Calculated properties

amorphous Al2O3 with 7.2 OH per nm², reaction O-H* + MoOF4 → O-MoOF3* + HF at a full inhibitor layer of acetic acid (bound by AcOH + OH* → C2H3O2* + H2O; 5.4 per nm²), less one molecule per cell,, 1.11 nm² cell, gas at 10 Pa
functional: transition-state theory on r²SCAN+rVV10
remark: not checked against measurements; one patch of a glass that a learned potential made; the reference layer relaxed to a lower form; the slab has a lower form; with estimated vibrations
E_a(from adsorbed state, 400 °C) in the Arrhenius rate law: 1.52 eV
log10 of the prefactor of the reaction from the adsorbed state in s⁻¹ at 400 °C: 13.2
log10(k/s⁻¹) from the adsorbed state at 400 °C: 1.9
log10 k_r (reverse reaction, k_r in s⁻¹) at 400 °C: 8.6
base-10 logarithm of the reactive sticking coefficient, 400 °C: -8.6

a-SiO₂ surface at a coverage of 4.1 F nm⁻², etch step (*O)2SiF2 + FNO(g) → (*O)SiF3 + *ONO (FNO breaking the Si-O back bond), Si site with initial bond lengths Si-F 1.56, 1.58 Å and Si-O 1.60, 1.61 Å, breaking the 1.61 Å bond, 1.45 nm² cell
functional: HSE06-D3(BJ)//r²SCAN+rVV10
remark: one edge is a state of the slab's back; one patch of a glass that a learned potential made; one site of one small amorphous model; the surface is metastable, as it has a lower form
calculated E_g of the thin slab before reaction, surface states included: 7.63 eV
slab valence band maximum (VBM) including surface states, relative to vacuum, before reaction: -9.82 eV
vacuum-referenced lowest unoccupied eigenvalue of the slab prior to the step: -2.19 eV
calculated energy gap E_g of the thin slab with its surface states after reaction, before product desorption: 4.89 eV

surface step CH₃CCHC(CH₂)O* + O* → CH₃CCHC(CH)O* + OH* on the (321) face of molybdenum
functional: r²SCAN+rVV10//rev-vdW-DF2
remark: the same calculation in rev-vdW-DF2 missed its lab check
ΔE‡ from the separately adsorbed reactants: 1.41 eV

reaction Ir(C2H4)2(acac)* → Ir(CH3C(O)CC(CH3)O)(C2H4)2* + H* on Ir(211), acac: acetylacetonate
functional: harmonic transition-state theory on optB88-vdW//rev-vdW-DF2
remark: the same calculation in rev-vdW-DF2 missed its lab check on barriers; it probably has a faster way to split
log10(k_1/s⁻¹), forward step, T = 200 °C: 6.4
log10(k_1/s⁻¹), forward step, T = 300 °C: 7.8
log10(k_1/s⁻¹), forward step, T = 400 °C: 8.8
common logarithm of the rate constant of the back reaction in s⁻¹ per site, at 300 °C and unit coverages: -6.9
reactive sticking coefficient at 300 °C (log10): 0.0

C₂H₄ at the mono-H-terminated Si(111) surface, one H per topmost Si, coverage 0.87 per nm², reacted: C2H5 (with H from the surface, on Si)
functional: HSE06-D3//r²SCAN+rVV10
remark: not checked against measurements; other products may be lower
adsorption energy with surface reaction, referenced to the gas-phase molecule (exothermic negative): -1.73 eV

otherwise clean silicon (001) surface with 2×1 periodicity and a single germanium atom immediately below the reaction site, reaction SiH2* → SiH* + H* (decomposition of an adsorbed fragment; the group's H moves to a surface Si atom that is bonded to its site) bridging neighbouring atoms of two dimers in one row (Si and Si), 2.36 nm² surface cell
functional: rev-vdW-DF2//r²SCAN+rVV10
remark: r2SCAN+rVV10 missed its lab check on barriers; a state with two lone dangling bonds may have a lower, spin-polarized form
barrier height: 0.73 eV
activation energy of the reverse reaction: 0.69 eV

a-InGaZnO₄ obtained at a quenching rate of 3 K ps⁻¹, O atom (bonded to 3 In and 1 Ga; to 2 In and 1 Ga without the defect; 2.48 Å from the defect) at interstitial H (charge -1; as a hydroxyl; nearest metals Ga at 2.4 Å, In at 2.7 Å, Ga at 2.7 Å, In at 2.9 Å and Ga at 3.2 Å)
functional: DFT-r2SCAN
remark: such values missed their lab check; a learned potential made the glass; it may ionize in a larger cell; metals trap two of the electrons, and in HSE06 such forms are almost never as stable as charge +1
nuclear quadrupole coupling constant C_Q of ¹⁷O: -3.08 MHz
electric field gradient asymmetry parameter: 0.53

the reaction Rh(acac)(cod)* → Rh(CH3C(O)CHC(CH2)O)(cod)* + H* on Rh(111) precovered with 5.1 H per nm², 1.57 nm² cell, acac: acetylacetonate, cod: 1,5-cyclooctadiene
functional: harmonic transition-state theory on RPBE//rev-vdW-DF2
remark: any barrier to entering the layer is left out; may be too fast, as any rise to the separated fragments isn't counted
log10(s_r) at 300 °C, with s_r the reactive sticking coefficient without blocking by the layer: -16.9

a-Si₃N₄ surface bearing 4.3 NH₂ groups and 4.3 NH groups per nm², reaction N-H* + Si(nPr)(OMe)3 → N-Si(nPr)(OMe)2* + MeOH (Si(nPr)(OMe)3 = trimethoxy(propyl)silane), A = 1.16 nm², P = 10 Pa
functional: transition-state theory on r²SCAN+rVV10
remark: this method missed its lab check on sticking probabilities; its edge-sharing tetrahedra may be unusually reactive; one patch of a glass that a learned potential made; the slab has a lower form
E_a(from adsorbed state, 250 °C) in the Arrhenius rate law: 1.30 eV
log10 of the prefactor of the reaction from the adsorbed state in s⁻¹ at 250 °C: 10.9
log10(k/s⁻¹) from the adsorbed state at 250 °C: -1.6
log10 k_r (reverse reaction, k_r in s⁻¹) at 250 °C: 0.0
base-10 logarithm of the reactive sticking coefficient, 250 °C: -13.5

isolated Cl⁰–Ca⁰ atom pair, lowest-energy electronic solution found, head-on encounter, energy as E_CM
functional: scalar-relativistic Hartree-Fock
remark: not checked against measurements
internuclear separation at closest approach for E = 1000 eV: 0.4593 Å
internuclear separation at closest approach for E = 3000 eV: 0.2977 Å

gas-phase reaction MoF5(NEt2) → MoF5 + NEt2
functional: a collision-limit estimate on CCSD(T)//PBE0-D3(BJ)
remark: not checked against measurements
common logarithm of an upper bound on the high-pressure-limit rate constant in s⁻¹ at 200 °C: -4.6
common logarithm of an upper bound on the high-pressure-limit rate constant in s⁻¹ at 300 °C: -0.2
common logarithm of an upper bound on the high-pressure-limit rate constant in s⁻¹ at 400 °C: 2.8

CH₃(ads) layer on TiSi₂(131) (C54 phase, Si/Ti-term., a < b < c), surface cell area 1.11 nm²
functional: RPBE//rev-vdW-DF2
remark: not checked against measurements
adsorption energy per adsorbate averaged over the adlayer, 0.9 per square nanometre, negative if bound: -1.80 eV
adsorption energy per adsorbate averaged over the adlayer, 2.7 per square nanometre, negative if bound: -1.77 eV
adsorption energy per adsorbate averaged over the adlayer, 5.4 per square nanometre, negative if bound: -1.71 eV
adsorption energy per adsorbate averaged over the adlayer, 7.2 per square nanometre, negative if bound: -1.58 eV
adsorption energy per adsorbate averaged over the adlayer, 8.1 per square nanometre, negative if bound: -1.49 eV
adsorption energy per adsorbate averaged over the adlayer, 9.0 per square nanometre, negative if bound: -1.37 eV